Relaxed structures from a DFT study of the reaction Ni(CO)4 → Ni(CO)3* + CO* (dissociative adsorption) on bare Pt(111)

They can include metastable forms and reference structures, such as a clean host or a free molecule. Learned potentials proposed many of the starting structures, and made any amorphous part.

A slab (C4NiO4Pt64), relaxed in r2SCAN+rVV10 with the first 32 atoms held:
73
Lattice="11.1024 0 0 -5.5512 9.615 0 0 0 27.5" pbc="T T F"
Pt 0 1.603 6
Pt 2.776 1.603 6
Pt 5.551 1.603 6
Pt 8.327 1.603 6
Pt -1.388 4.006 6
Pt 1.388 4.006 6
Pt 4.163 4.006 6
Pt 6.939 4.006 6
Pt -2.776 6.41 6
Pt 0 6.41 6
Pt 2.776 6.41 6
Pt 5.551 6.41 6
Pt -4.163 8.814 6
Pt -1.388 8.814 6
Pt 1.388 8.814 6
Pt 4.163 8.814 6
Pt 1.388 0.801 8.266
Pt 4.163 0.801 8.266
Pt 6.939 0.801 8.266
Pt 9.715 0.801 8.266
Pt 0 3.205 8.266
Pt 2.776 3.205 8.266
Pt 5.551 3.205 8.266
Pt 8.327 3.205 8.266
Pt -1.388 5.609 8.266
Pt 1.388 5.609 8.266
Pt 4.163 5.609 8.266
Pt 6.939 5.609 8.266
Pt -2.776 8.012 8.266
Pt 0 8.012 8.266
Pt 2.776 8.012 8.266
Pt 5.551 8.012 8.266
Pt 5.555 0.002 10.495
Pt 11.097 0.002 10.495
Pt 8.327 0.05 10.543
Pt 1.38 2.404 10.494
Pt 4.168 2.405 10.494
Pt -0.045 4.782 10.54
Pt 2.776 4.813 10.484
Pt 5.596 4.782 10.542
Pt -1.39 7.203 10.495
Pt 1.392 7.209 10.485
Pt 4.16 7.209 10.486
Pt 6.94 7.204 10.496
Pt -2.777 9.613 10.496
Pt 6.96 2.415 10.591
Pt 9.691 2.414 10.593
Pt 8.326 4.781 10.597
Pt 0.048 1.569 12.775
Pt 2.774 1.588 12.785
Pt 5.499 1.571 12.772
Pt 1.445 4.005 12.765
Pt 4.106 4.006 12.767
Pt 2.776 6.41 12.798
Pt -2.778 6.467 12.779
Pt 0.027 6.458 12.769
Pt 5.523 6.457 12.774
Pt -4.156 8.816 12.789
Pt -1.399 8.817 12.787
Pt 1.359 8.763 12.77
Pt 4.19 8.764 12.775
Pt 8.325 1.48 12.971
Pt -1.281 4.065 12.962
Pt 6.832 4.065 12.969
C 8.302 1.197 14.874
Ni 8.336 3.216 14.937
C -1.005 4.185 14.867
C 6.568 4.18 14.873
O 8.279 0.413 15.729
O 5.869 4.549 15.723
O -0.297 4.559 15.707
C 8.344 3.228 16.697
O 8.346 3.231 17.831

A slab (C4NiO4Pt64), relaxed in r2SCAN+rVV10 with the first 32 atoms held:
73
Lattice="11.1024 0 0 -5.5512 9.615 0 0 0 27.5" pbc="T T F"
Pt 0 1.603 6
Pt 2.776 1.603 6
Pt 5.551 1.603 6
Pt 8.327 1.603 6
Pt -1.388 4.006 6
Pt 1.388 4.006 6
Pt 4.163 4.006 6
Pt 6.939 4.006 6
Pt -2.776 6.41 6
Pt 0 6.41 6
Pt 2.776 6.41 6
Pt 5.551 6.41 6
Pt -4.163 8.814 6
Pt -1.388 8.814 6
Pt 1.388 8.814 6
Pt 4.163 8.814 6
Pt 1.388 0.801 8.266
Pt 4.163 0.801 8.266
Pt 6.939 0.801 8.266
Pt 9.715 0.801 8.266
Pt 0 3.205 8.266
Pt 2.776 3.205 8.266
Pt 5.551 3.205 8.266
Pt 8.327 3.205 8.266
Pt -1.388 5.609 8.266
Pt 1.388 5.609 8.266
Pt 4.163 5.609 8.266
Pt 6.939 5.609 8.266
Pt -2.776 8.012 8.266
Pt 0 8.012 8.266
Pt 2.776 8.012 8.266
Pt 5.551 8.012 8.266
Pt 8.327 0.011 10.49
Pt -1.398 2.441 10.547
Pt 1.382 2.407 10.496
Pt 4.166 2.407 10.496
Pt 6.946 2.439 10.544
Pt -0.037 4.798 10.547
Pt 2.774 4.817 10.484
Pt 5.585 4.798 10.548
Pt -4.138 7.186 10.548
Pt -1.415 7.187 10.544
Pt 1.378 7.206 10.49
Pt 4.173 7.206 10.492
Pt -2.778 9.611 10.496
Pt 0.007 9.611 10.482
Pt 5.543 9.612 10.484
Pt 8.325 4.808 10.622
Pt 8.325 1.528 12.781
Pt 0.018 1.56 12.768
Pt 2.771 1.605 12.781
Pt 5.525 1.557 12.764
Pt 1.434 4.012 12.768
Pt 4.109 4.013 12.769
Pt 0.063 6.448 12.782
Pt 2.773 6.421 12.794
Pt 5.484 6.449 12.788
Pt 1.394 8.81 12.792
Pt 4.153 8.81 12.794
Pt -4.197 8.858 12.769
Pt -1.361 8.859 12.764
Pt -1.306 3.958 12.97
Pt 6.846 3.957 12.966
Pt -2.78 6.516 12.966
C 6.596 3.744 14.862
C -1.046 3.813 14.871
C -2.724 6.838 14.864
Ni 8.309 4.824 14.953
O 5.935 3.298 15.705
O -0.364 3.423 15.725
O -2.672 7.638 15.703
C 8.287 4.833 16.711
O 8.272 4.84 17.845

A slab (C4NiO4Pt64), relaxed in r2SCAN+rVV10 with the first 32 atoms held:
73
Lattice="11.1024 0 0 -5.5512 9.615 0 0 0 27.5" pbc="T T F"
Pt 0 1.602 6
Pt 2.776 1.602 6
Pt 5.551 1.602 6
Pt 8.327 1.602 6
Pt -1.388 4.006 6
Pt 1.388 4.006 6
Pt 4.163 4.006 6
Pt 6.939 4.006 6
Pt -2.776 6.41 6
Pt 0 6.41 6
Pt 2.776 6.41 6
Pt 5.551 6.41 6
Pt -4.163 8.814 6
Pt -1.388 8.814 6
Pt 1.388 8.814 6
Pt 4.163 8.814 6
Pt 1.388 0.801 8.266
Pt 4.163 0.801 8.266
Pt 6.939 0.801 8.266
Pt 9.715 0.801 8.266
Pt 0 3.205 8.266
Pt 2.776 3.205 8.266
Pt 5.551 3.205 8.266
Pt 8.327 3.205 8.266
Pt -1.388 5.609 8.266
Pt 1.388 5.609 8.266
Pt 4.163 5.609 8.266
Pt 6.939 5.609 8.266
Pt -2.776 8.012 8.266
Pt 0 8.012 8.266
Pt 2.776 8.012 8.266
Pt 5.551 8.012 8.266
Pt 1.387 2.403 10.496
Pt 4.168 2.407 10.495
Pt 9.71 2.408 10.495
Pt 6.939 2.454 10.542
Pt -0.006 4.809 10.495
Pt 2.781 4.81 10.495
Pt -1.432 7.186 10.541
Pt 1.388 7.216 10.484
Pt 4.207 7.186 10.542
Pt -2.777 9.609 10.495
Pt 0.004 9.612 10.484
Pt 2.771 9.613 10.485
Pt 5.552 9.609 10.495
Pt 5.573 4.82 10.592
Pt 8.305 4.82 10.592
Pt 6.939 7.185 10.593
Pt 0.009 1.607 12.787
Pt 2.765 1.608 12.786
Pt 5.523 1.553 12.77
Pt 8.354 1.553 12.77
Pt -1.338 3.977 12.774
Pt 1.387 3.994 12.786
Pt 4.112 3.977 12.774
Pt 0.057 6.41 12.769
Pt 2.718 6.41 12.769
Pt 1.387 8.813 12.797
Pt -4.164 8.871 12.775
Pt -1.359 8.862 12.769
Pt 4.135 8.862 12.77
Pt 6.938 3.884 12.966
Pt -2.669 6.471 12.966
Pt 5.445 6.471 12.967
C 6.935 3.6 14.872
Ni 6.942 5.612 14.937
C -2.414 6.609 14.871
C 5.189 6.604 14.872
O 6.931 2.809 15.721
O -1.723 7.001 15.717
O 4.498 6.992 15.72
C 6.942 5.616 16.698
O 6.946 5.62 17.831

A slab (C4NiO4Pt64), relaxed in r2SCAN+rVV10 with the first 32 atoms held:
73
Lattice="11.1024 0 0 -5.5512 9.615 0 0 0 27.5" pbc="T T F"
Pt 0 1.603 6
Pt 2.776 1.603 6
Pt 5.551 1.603 6
Pt 8.327 1.603 6
Pt -1.388 4.006 6
Pt 1.388 4.006 6
Pt 4.163 4.006 6
Pt 6.939 4.006 6
Pt -2.776 6.41 6
Pt 0 6.41 6
Pt 2.776 6.41 6
Pt 5.551 6.41 6
Pt -4.163 8.814 6
Pt -1.388 8.814 6
Pt 1.388 8.814 6
Pt 4.163 8.814 6
Pt 1.388 0.801 8.266
Pt 4.163 0.801 8.266
Pt 6.939 0.801 8.266
Pt 9.715 0.801 8.266
Pt 0 3.205 8.266
Pt 2.776 3.205 8.266
Pt 5.551 3.205 8.266
Pt 8.327 3.205 8.266
Pt -1.388 5.609 8.266
Pt 1.388 5.609 8.266
Pt 4.163 5.609 8.266
Pt 6.939 5.609 8.266
Pt -2.776 8.012 8.266
Pt 0 8.012 8.266
Pt 2.776 8.012 8.266
Pt 5.551 8.012 8.266
Pt 0.001 0.004 10.496
Pt 2.774 0.004 10.496
Pt 5.552 0.018 10.51
Pt 8.326 0.019 10.51
Pt 1.388 2.408 10.499
Pt 4.185 2.408 10.518
Pt 6.939 2.422 10.517
Pt 9.693 2.408 10.518
Pt -0.005 4.811 10.493
Pt 2.78 4.812 10.493
Pt -1.424 7.203 10.543
Pt 1.388 7.226 10.479
Pt 4.199 7.203 10.544
Pt 5.567 4.826 10.579
Pt 8.31 4.826 10.579
Pt 6.939 7.194 10.585
Pt 0.002 1.626 12.791
Pt 2.773 1.626 12.791
Pt -1.326 4.012 12.78
Pt 1.387 4.006 12.793
Pt 4.1 4.012 12.78
Pt 0.049 6.422 12.775
Pt 2.726 6.422 12.775
Pt 1.387 8.795 12.783
Pt -4.163 8.885 12.769
Pt -1.361 8.878 12.774
Pt 4.136 8.878 12.774
Pt 5.528 1.6 12.901
Pt 8.348 1.599 12.9
Pt 6.939 3.969 12.893
Pt -2.679 6.466 12.965
Pt 5.454 6.466 12.964
C 6.937 2.359 14.232
Ni 6.939 5.65 14.868
C -2.505 6.617 14.91
C 5.277 6.612 14.911
O 6.938 2.333 15.414
O -1.84 7.06 15.753
O 4.608 7.051 15.752
C 6.938 5.045 16.527
O 6.942 4.678 17.601

A slab (C4NiO4Pt64), relaxed in r2SCAN+rVV10 with the first 32 atoms held:
73
Lattice="11.1024 0 0 -5.5512 9.615 0 0 0 27.5" pbc="T T F"
Pt 0 1.603 6
Pt 2.776 1.603 6
Pt 5.551 1.603 6
Pt 8.327 1.603 6
Pt -1.388 4.006 6
Pt 1.388 4.006 6
Pt 4.163 4.006 6
Pt 6.939 4.006 6
Pt -2.776 6.41 6
Pt 0 6.41 6
Pt 2.776 6.41 6
Pt 5.551 6.41 6
Pt -4.163 8.814 6
Pt -1.388 8.814 6
Pt 1.388 8.814 6
Pt 4.163 8.814 6
Pt 1.388 0.801 8.266
Pt 4.163 0.801 8.266
Pt 6.939 0.801 8.266
Pt 9.715 0.801 8.266
Pt 0 3.205 8.266
Pt 2.776 3.205 8.266
Pt 5.551 3.205 8.266
Pt 8.327 3.205 8.266
Pt -1.388 5.609 8.266
Pt 1.388 5.609 8.266
Pt 4.163 5.609 8.266
Pt 6.939 5.609 8.266
Pt -2.776 8.012 8.266
Pt 0 8.012 8.266
Pt 2.776 8.012 8.266
Pt 5.551 8.012 8.266
Pt 0.006 0.004 10.497
Pt 2.786 0 10.496
Pt 5.558 0 10.491
Pt 8.334 0.04 10.544
Pt 1.392 2.403 10.494
Pt 4.182 2.416 10.52
Pt -0.027 4.777 10.537
Pt 2.814 4.793 10.523
Pt 5.579 4.792 10.52
Pt -4.15 7.2 10.495
Pt -1.384 7.195 10.497
Pt 1.401 7.197 10.48
Pt 4.172 7.212 10.489
Pt 6.962 2.406 10.586
Pt 9.699 2.411 10.587
Pt 8.319 4.77 10.61
Pt 5.529 1.525 12.776
Pt 0.06 1.578 12.772
Pt 2.789 1.576 12.784
Pt 1.466 4.003 12.764
Pt 0.046 6.446 12.77
Pt 2.791 6.419 12.787
Pt -2.755 6.454 12.792
Pt 5.573 6.464 12.774
Pt -4.136 8.812 12.788
Pt -1.384 8.802 12.79
Pt 1.378 8.76 12.773
Pt 4.207 8.768 12.771
Pt 4.157 4.012 12.921
Pt 8.331 1.485 12.971
Pt -1.287 4.073 12.965
Pt 6.906 4.05 12.976
C 5.485 4.04 14.392
C 8.363 1.227 14.917
Ni 8.471 3.144 14.904
C -1.021 4.182 14.906
O 5.438 4.056 15.562
O 8.374 0.4 15.733
O -0.295 4.586 15.718
C 8.049 3.41 16.595
O 7.809 3.577 17.691

A slab (C4NiO4Pt64), relaxed in r2SCAN+rVV10 with the first 32 atoms held:
73
Lattice="11.1024 0 0 -5.5512 9.615 0 0 0 27.5" pbc="T T F"
Pt 0 1.603 6
Pt 2.776 1.603 6
Pt 5.551 1.603 6
Pt 8.327 1.603 6
Pt -1.388 4.006 6
Pt 1.388 4.006 6
Pt 4.163 4.006 6
Pt 6.939 4.006 6
Pt -2.776 6.41 6
Pt 0 6.41 6
Pt 2.776 6.41 6
Pt 5.551 6.41 6
Pt -4.163 8.814 6
Pt -1.388 8.814 6
Pt 1.388 8.814 6
Pt 4.163 8.814 6
Pt 1.388 0.801 8.266
Pt 4.163 0.801 8.266
Pt 6.939 0.801 8.266
Pt 9.715 0.801 8.266
Pt 0 3.205 8.266
Pt 2.776 3.205 8.266
Pt 5.551 3.205 8.266
Pt 8.327 3.205 8.266
Pt -1.388 5.609 8.266
Pt 1.388 5.609 8.266
Pt 4.163 5.609 8.266
Pt 6.939 5.609 8.266
Pt -2.776 8.012 8.266
Pt 0 8.012 8.266
Pt 2.776 8.012 8.266
Pt 5.551 8.012 8.266
Pt 0.003 0.002 10.49
Pt 2.784 0.003 10.496
Pt 5.565 0.029 10.513
Pt 8.339 0.011 10.494
Pt -1.389 2.444 10.545
Pt 1.394 2.409 10.496
Pt 4.184 2.415 10.529
Pt 6.947 2.417 10.531
Pt -0.017 4.801 10.543
Pt 2.808 4.805 10.512
Pt 5.567 4.807 10.53
Pt -4.128 7.191 10.545
Pt -1.402 7.199 10.543
Pt 1.39 7.213 10.486
Pt 4.179 7.217 10.494
Pt 8.325 4.806 10.604
Pt 8.365 1.549 12.783
Pt 0.034 1.571 12.776
Pt 2.762 1.595 12.779
Pt 1.455 4.02 12.768
Pt 2.798 6.426 12.789
Pt 0.078 6.455 12.773
Pt 5.525 6.47 12.783
Pt 1.412 8.825 12.79
Pt 4.169 8.817 12.8
Pt -4.174 8.859 12.777
Pt -1.342 8.865 12.768
Pt 5.564 1.572 12.903
Pt 4.143 4.033 12.901
Pt 6.918 3.994 12.887
Pt -1.303 3.959 12.963
Pt -2.774 6.508 12.963
C 5.508 3.178 14.218
C -1.063 3.903 14.906
Ni -2.753 4.822 14.876
C -2.698 6.743 14.905
O 5.489 3.169 15.402
O -0.339 3.568 15.75
O -2.625 7.539 15.748
C 7.835 4.525 16.537
O 7.524 4.347 17.613

A slab (C4NiO4Pt64), relaxed in r2SCAN+rVV10 with the first 32 atoms held:
73
Lattice="11.1024 0 0 -5.5512 9.615 0 0 0 27.5" pbc="T T F"
Pt 0 1.602 6
Pt 2.776 1.602 6
Pt 5.551 1.602 6
Pt 8.327 1.602 6
Pt -1.388 4.006 6
Pt 1.388 4.006 6
Pt 4.163 4.006 6
Pt 6.939 4.006 6
Pt -2.776 6.41 6
Pt 0 6.41 6
Pt 2.776 6.41 6
Pt 5.551 6.41 6
Pt -4.163 8.814 6
Pt -1.388 8.814 6
Pt 1.388 8.814 6
Pt 4.163 8.814 6
Pt 1.388 0.801 8.266
Pt 4.163 0.801 8.266
Pt 6.939 0.801 8.266
Pt 9.715 0.801 8.266
Pt 0 3.205 8.266
Pt 2.776 3.205 8.266
Pt 5.551 3.205 8.266
Pt 8.327 3.205 8.266
Pt -1.388 5.609 8.266
Pt 1.388 5.609 8.266
Pt 4.163 5.609 8.266
Pt 6.939 5.609 8.266
Pt -2.776 8.012 8.266
Pt 0 8.012 8.266
Pt 2.776 8.012 8.266
Pt 5.551 8.012 8.266
Pt 4.172 2.395 10.497
Pt 6.956 2.427 10.547
Pt 0.02 4.798 10.54
Pt 2.762 4.778 10.542
Pt 5.573 4.796 10.533
Pt 8.306 4.793 10.523
Pt -4.157 7.216 10.496
Pt -1.376 7.194 10.491
Pt 1.403 7.204 10.505
Pt 4.178 7.199 10.483
Pt -2.763 9.611 10.496
Pt 0.017 9.613 10.492
Pt 2.786 9.613 10.495
Pt 0.019 0.034 10.55
Pt -1.362 2.396 10.554
Pt 1.379 2.413 10.581
Pt 5.567 1.545 12.78
Pt 8.337 1.539 12.781
Pt 2.842 1.561 12.769
Pt 4.212 3.999 12.764
Pt -1.384 4.06 12.752
Pt -2.725 6.438 12.779
Pt 0.028 6.449 12.796
Pt 2.826 6.44 12.783
Pt 5.568 6.434 12.787
Pt -4.099 8.754 12.784
Pt -1.349 8.8 12.79
Pt 1.408 8.798 12.796
Pt 4.166 8.759 12.779
Pt 0.023 1.48 12.959
Pt 6.973 3.992 12.956
Pt 1.489 4.055 12.959
Ni -0.119 3.258 14.78
C 6.911 4.007 14.786
C 0.042 1.341 14.913
C 1.609 4.112 14.908
O 0.124 0.591 15.795
O 2.287 4.421 15.799
O 6.88 4.012 15.927
C -0.808 3.675 16.341
O -1.271 3.967 17.338
